Computed values

## In4GaP3As2 (R3m), uniaxial [11-20] strain of +3%
N12 results
energy relative to the unstrained cell: 5.968 meV/atom
uniaxial stress, positive in tension: 2.552 GPa

## ditantalum silicide (I4/mcm), uniaxial [100] strain of +2.4%
MACE-MPA-0 (machine-learned potential) results
energy relative to the unstrained cell: 7.575 meV/atom
uniaxial stress, positive in tension: 6.316 GPa

## SrMg2H6 (P-31m), biaxial ε_∥ = -0.75%, (11-20) plane
DFT-LDA results
energy relative to the unstrained cell: 0.273 meV/atom
mean in-plane stress, positive in tension: -0.479 GPa

## InAlPAs (R3m), (0001) plane strained biaxially by +3%, remaining dimensions unchanged
GFN1-xTB (tight binding) results
energy relative to the unstrained cell: 18.93 meV/atom
mean in-plane stress, positive in tension: 4.007 GPa

## Sn4SSe3 (R-3m), uniaxial [1-100] strain of -3.6%
DFT (PBEsol) results
energy relative to the unstrained cell: 5.861 meV/atom
uniaxial stress, positive in tension: -2.012 GPa

## ScGaAlN3 (I4mm), +3% biaxial strain in the (110) plane
r2SCAN meta-GGA results
energy relative to the unstrained cell: 20.09 meV/atom
mean in-plane stress, positive in tension: 10.14 GPa

## BaSi2 (P4332), +1.5% uniaxial strain along [001], other dimensions held
DFT (PBEsol) results
energy relative to the unstrained cell: 1.522 meV/atom
uniaxial stress, positive in tension: 1.288 GPa

## indium sesquioxide (R-3), under +0.75% shear between [11-20] and [1-100]
DFT (PBEsol) results
energy relative to the unstrained cell: 0.173 meV/atom
shear stress: 0.548 GPa